Calculated properties

Calculations on monoclinic YInSc2Al2N6 (Cm) with r²SCAN yield a cell volume per atom of 11.1 A^3/atom.

With r²SCAN, we obtain for hexagonal BaCdPb (P63/mmc) a cell volume per atom of 35.7 A^3/atom.